Task: estimate the HSE06 ΔSCF on r2SCAN geometries result for the O atom (of those within 4 Å) whose 1s level changes most at an O vacancy holding one H (charge +1) in amorphous In-Zn oxide (In:Zn = 5:1) (remark: not checked against measurements; a learned potential made the glass).
Answer: intersite spread in the chemical shift of the O 1s photoelectron binding energy (1σ, 6 sites) 0.34 eV

Q: What does PBEsol ΔSCF on r2SCAN+rVV10 geometries give for a C atom (bonded to O and 3 C) of intact adsorbed tBuOH on Ru(0001), with a quarter layer of O in hcp hollows (2×2) (coverage 0.99 per nm²) (remark: not checked against measurements; the hole is probably overscreened in this small cell)?
A: The core-level C 1s binding-energy shift (relative to C bonded to O and 3 C in gaseous tBuOH, after adding the adsorbate-free surface's work function) is -0.39 eV.

Task: estimate the HSE06 on r2SCAN geometries result for an O atom (neighbours Ga at 1.86 Å (which has 4 O), Ga at 1.89 Å (4 O), Zn at 1.96 Å (4 O); 3.16 Å from the defect) at an O vacancy (charge +2; the missing O was bonded to 2 Ga and 1 Zn; nearest metals Zn at 2.7 Å, Ga at 2.7 Å, Ga at 3.1 Å, Zn at 3.7 Å and Ga at 3.8 Å) in amorphous Ga-Zn oxide (Ga:Zn = 1:1) (remark: such values missed their lab check; a learned potential made the glass; the sign means little, as η is near 1).
Answer: nuclear quadrupole coupling constant C_Q of ¹⁷O 6.43 MHz and EFG asymmetry parameter η 0.92

Task: estimate the optB88-vdW//r2SCAN+rVV10 result for bis(ethylcyclopentadienyl)ruthenium adsorbed on a full inhibitor layer of 3-hexyne (bound by hexyne → C6H9* + ½ H2; 2.7 per nm²) on bare copper(111) (1.48 nm² cell) (remark: not checked against measurements).
Answer: ΔE_ads for the molecularly adsorbed state (negative = stable) -0.80 eV

Task: estimate the RPBE//rev-vdW-DF2 result for WI3 on the (110) surface of tungsten (remark: the same calculation in rev-vdW-DF2 missed its lab check on binding energies; a bond is so stretched that an adsorbate may be little more than its pieces; some starts fell apart, so it may be short-lived).
Answer: adsorption Gibbs free energy ΔG_ads(T, p) at T = 200 °C and p = 10 Pa, harmonic approximation -4.06 eV, adsorption Gibbs free energy ΔG_ads(T, p) at T = 300 °C and p = 10 Pa, harmonic approximation -3.76 eV and adsorption Gibbs free energy ΔG_ads(T, p) at T = 400 °C and p = 10 Pa, harmonic approximation -3.46 eV

Q: What does rev-vdW-DF2 give for N diffusion away from the bulk at the Al-terminated Al3Ta(110) surface (1.4 N atoms/nm², from its most stable site 2.15 to 4.3 Å deep to that up to 2.15 Å deep) (remark: not checked against measurements)?
A: The overall barrier height excluding zero-point energy is 1.06 eV, the zero-point energy (ZPE) contribution to the activation barrier is -0.01 eV and the prefactor of the rate constant at 300 °C is 7.2e+12 s⁻¹.

Task: estimate the r2SCAN+rVV10 result for the Rh_5 cluster on α-cristobalite SiO2(101) (2.4 OSiMe3/nm², 2.4 OH/nm²) (lowest form found, unreacted with the surface) (remark: this method missed its lab check; an atom lies within the surface; may include a change of the surface itself; rests on an intact structure that is metastable against reacting with the surface).
Answer: energy gain per atom on clustering of isolated adatoms (positive if clustering is favorable) 1.33 eV and single-atom removal energy, referenced to an isolated adatom on the surface 1.95 eV

Task: estimate the LDA result for a parallel bilayer of CdI2-type ZnCl2 on H-MoTe2 in AbA BcA stacking (sites lettered from the bottom, anions in capitals, strained to a common lattice) (remark: not checked against measurements).
Answer: theoretical bandgap energy 1.26 eV

Q: What does PBE0-D3(BJ)//ωB97X-D3(BJ) give for the gas-phase dissociation BMe2(NHtBu) → BMe2 + NHtBu (remark: not checked against measurements)?
A: The energy required to break the bond at T = 0 K is 5.33 eV.

Task: estimate the HSE result for an osmium atom occupying a gallium lattice site in indium gallium zinc oxide [P2/m, monoclinic] (with its cations ordered, in its lowest form at each charge) (remark: the supercell may bias an open shell's anisotropy; not checked against measurements).
Answer: lowest eigenvalue of the elastic dipole tensor in charge state +2, with the Fermi level at the VBM (positive for lattice expansion) 6.3 eV, elastic dipole tensor, middle principal component, q = +2, E_F at VBM, positive if the defect expands the lattice 8.3 eV and largest elastic dipole eigenvalue at charge +2, Fermi energy at the valence-band maximum (positive if the lattice expands) 14.2 eV

Q: What does ωB97X-D3(BJ) give for gaseous RuCp(dmpd)⁺ (doublet, cation of: (cyclopentadienyl)(2,4-dimethylpentadienyl)ruthenium)?
A: The net atomic charge of ruthenium in the Hirshfeld scheme is 0.48 e, the Hirshfeld fragment charge of Cp is 0.22 e, the Hirshfeld charge on the 2,4-dimethylpentadienyl ligand is 0.30 e, the Hirshfeld spin population on the Ru atom is 0.74, the Hirshfeld ρ_spin(Cp) is 0.09 and the Hirshfeld spin population on the 2,4-dimethylpentadienyl ligand is 0.18.

Task: estimate the HSE result for interstitial H next to interstitial O in hexagonal La2O3 [P-3m1] (charge 0, spin 1/2, about Cs symmetry, nucleus: La with 7 O at 2.30 to 3.00 Å and 1 H at 2.70 Å, 2.54 Å from the atom with the most spin, mean of 2 alike) (remark: this charge is never the stable one; the isotropic part lacks core polarization).
Answer: principal ¹³⁹La hyperfine coupling of smallest magnitude -23.3 MHz, intermediate-magnitude principal value of the HFC tensor A(¹³⁹La) -24.5 MHz and ¹³⁹La A-tensor principal component (largest in magnitude) -26.5 MHz

Q: What does r2SCAN+rVV10 give for the band of the rock of CH3 bonded to Si (mixed with the wag of SiH2 bonded to C and Si; the higher in wavenumber of 2 such; 2 modes per cell) at the reacting site after the step SiH3CH3(g) → SiH2CH3* + H* (at two bonded surface atoms (bare Si and bare Si)) on otherwise H-covered Si(110) (1.3 nm² cell) (remark: the product may have lower forms)?
A: The harmonic vibrational frequency (intensity-weighted average) is 872 cm-1 and the harmonic frequency with H replaced by D is 679 cm-1.

Task: estimate the r2SCAN-D4//ωB97X-D3(BJ) result for the gas-phase dissociative ionization e⁻ + SbH2(OMe) → SbH2⁺ + OCH3 + 2 e⁻ (remark: not checked against measurements).
Answer: thermochemical threshold at 0 K 11.38 eV

Task: estimate the r2SCAN-D4//ωB97X-D3(BJ) result for the gas-phase dissociative electron attachment e⁻ + SnCl3(OSiMe3) → SnCl2(OSiMe3) + Cl⁻ (remark: not checked against measurements).
Answer: thermochemical threshold at 0 K -0.04 eV

Q: What does RPBE give for indium monophosphide [F-43m, cubic] (in shear on (110) along [1-10], other stresses relaxed)?
A: The shear stress based on instantaneous area at a shear strain γ of 42% is 5.32 GPa, the shear stress based on instantaneous area at a shear strain γ of 45.5% is 5.31 GPa, the shear stress based on instantaneous area at a shear strain γ of 49% is 5.24 GPa and the shear stress based on instantaneous area at a shear strain γ of 52.5% is 4.96 GPa.

Task: estimate the r2SCAN+rVV10 result for Ni_5 on α-Al2O3(0001) with 15.3 μ-OH per nm² (hydroxylated surface) (unreacted with the surface) (remark: this method missed its lab check; may include a change of the surface itself; a much lower form may have been missed; the flat form isn't level).
Answer: energy of the heaped or upright form less the flat-lying form -1.79 eV

Task: estimate the HSE06 on r2SCAN geometries result for an O atom (bonded to 2 In and 2 Zn; 3.82 Å from the defect) at an O vacancy holding one H (charge +1; as H on metal; the missing O was bonded to 1 In and 2 Zn; nearest metals Zn at 1.9 Å, In at 2.0 Å, Zn at 2.0 Å, In at 3.2 Å and Zn at 3.3 Å) in In-Zn-O in the amorphous phase (In:Zn at. ratio 1:2) (remark: such values missed their lab check; a learned potential made the glass).
Answer: nuclear quadrupole coupling constant C_Q of ¹⁷O -2.92 MHz

Q: What does B2GP-PLYP-D3(BJ)//ωB97X-D3(BJ) give for the gas-phase dissociative ionization e⁻ + BCl2(NEt2) → BCl2 + NEt2⁺ (rearranged) + 2 e⁻ (remark: not checked against measurements)?
A: The thermochemical threshold at 0 K is 10.41 eV.

Q: What does r2SCAN+rVV10 give for an m-HfO2 (100) slab in vacuum (P21/c, 6 cation layers) (with 1 H2O taken up on each face per 27 Å² cell) (remark: not checked against measurements; sensitive to the arrangement of H; the k-mesh can miss a band edge)?
A: The electron affinity (EA) based on the bulk conduction band edge, averaged over the top and bottom surfaces is 2.38 eV.

Task: estimate the rev-vdW-DF2 result for a 4-layer stack of InSe in AbbA BccB CaaC BccB stacking (sites lettered from the bottom, anions in capitals) (remark: not checked against measurements).
Answer: separation of the closest atomic planes of layers 1 and 2 (numbered bottom to top) 3.011 angstrom, separation of the closest atomic planes of layers 2 and 3 (numbered bottom to top) 3.008 angstrom and separation of the closest atomic planes of layers 3 and 4 (numbered bottom to top) 3.011 angstrom

Q: What does rev-vdW-DF2 give for SiH2I2 adsorbed on Si-terminated PtSi(011) (axes b < a < c) precovered with 3.8 CH2CHCH2 per nm² (1.58 nm² cell) (remark: this method missed its lab check on clean surfaces; it binds differently on the clean surface)?
A: The ΔE_ads relative to the clean surface (positive = weaker adsorption) is 0.06 eV.

Q: What does PBEsol at r2SCAN's lattice give for an oxygen atom occupying a nitrogen lattice site in beta-trisilicon tetranitride [P63/m, hexagonal] (charge +1, C3h symmetry, atom: the defect's O, with 3 Si as neighbours)?
A: The Einstein frequency along the stiffest axis (all other atoms fixed) is 604 cm-1.

Task: estimate the PW6B95-D3(BJ)//ωB97X-D3(BJ) (ωB97X-V for some structures) result for the gas-phase silylation Ru(C2H5)Cp(CO)2 + SiH4 → Ru(C2H5)(SiH3)(CO)2 + CpH (remark: not checked against measurements).
Answer: Δ_rH(298 K) 135.5 kJ/mol